According to r²SCAN, ordered Sn$_{0.125}$Si$_{0.375}$Ge$_{0.5}$ in #25 (-1.5% isotropic strain within the (001) plane) has a strain-induced change in total energy of 4.989 meV/atom and a mean in-plane normal stress in the tension-positive convention of -2.271 GPa.

At the PBE+D3(BJ) level, InGaZnO$_{4}$ in #160 (+0.75% isotropic strain within the (0001) plane) shows a strain-induced change in total energy of 0.990 meV/atom and a mean in-plane normal stress in the tension-positive convention of 1.911 GPa.

According to r2SCAN+rVV10, PdN$_{6}$H$_{12}$O$_{4}$ in #12 (+2.4% isotropic strain within the (001) plane) has a strain-induced change in total energy of 0.741 meV/atom and a mean in-plane normal stress in the tension-positive convention of 1.026 GPa.

At the MACE-MPA-0 (machine-learned potential) level, Hf$_{2}$Zr$_{3}$VN$_{6}$ in #5 (+3% strain applied along the [010] axis) shows a strain-induced change in total energy of 9.277 meV/atom and a uniaxial stress (tension positive) of 8.490 GPa.

According to MACE-MPA-0 (machine-learned potential), MgSiO3 in R3c (+3% uniaxial strain along [0001]) has a strain-induced change in total energy of 7.717 meV/atom and a uniaxial stress (tension positive) of 9.411 GPa.

At the PET-MAD-S 1.6 (machine-learned potential) level, ordered Sc$_{0.5}$In$_{0.5}$N in #123 (uniaxial strain ∥ [001]: +1%, transverse dimensions constant) shows a strain-induced change in total energy of 1.176 meV/atom and a uniaxial stress (tension positive) of 3.081 GPa.

At the PET-OMat-S (machine-learned potential) level, NbTi$_{3}$O$_{8}$ in #12 (-2.4% isotropic strain within the (001) plane) shows a strain-induced change in total energy of 11.90 meV/atom and a mean in-plane normal stress in the tension-positive convention of -7.084 GPa.

At the GGA-PBE level, rhombohedral NaNbO$_{3}$ in #161 (-0.75% strain applied along the [0001] axis) shows a strain-induced change in total energy of 0.398 meV/atom and a uniaxial stress (tension positive) of -1.166 GPa.

According to SevenNet-l3i5+D3(BJ) (machine-learned potential), La$_{4}$ZrSi$_{2}$O$_{12}$ in #148 (-1.6% isotropic strain within the (0001) plane) has a strain-induced change in total energy of 5.780 meV/atom and a mean in-plane normal stress in the tension-positive convention of -4.939 GPa.

According to MACE-MPA-0 (machine-learned potential), Ti2MoFe in P2/m (+1% uniaxial strain along [001]) has a strain-induced change in total energy of 0.608 meV/atom and a uniaxial stress (tension positive) of 1.312 GPa.

According to GFN1-xTB (tight binding), ordered In$_{0.5}$Ga$_{0.5}$N in #156 (-1% isotropic strain within the (10$\bar{1}$0) plane) has a strain-induced change in total energy of 1.497 meV/atom and a mean in-plane normal stress in the tension-positive convention of -1.603 GPa.

At the PET-OMat-S (machine-learned potential) level, WTi$_{3}$Si$_{2}$Ge$_{2}$ in #6 (-3.6% isotropic strain within the (001) plane) shows a strain-induced change in total energy of 34.01 meV/atom and a mean in-plane normal stress in the tension-positive convention of -11.19 GPa.